First-principles data

| crystal | case | functional | remark | shortest Pd–Pd bond length [angstrom] | length of the longest palladium–palladium bond [angstrom] | Pd–Xe(ads) bond length [angstrom] |
|---|---|---|---|---|---|---|
| clean (111) surface of palladium | surface Pd atom (bonded to 9 Pd, and to Xe of the adsorbate; level with the adsorbate-free surface's top heavy atom) beside reacted XeF2 (split into Xe (on Pd) and 2 × F (on Pd)), θ = 0.95 nm⁻² | r2SCAN+rVV10 | other products may be lower | 2.70 | 2.78 | 2.94 |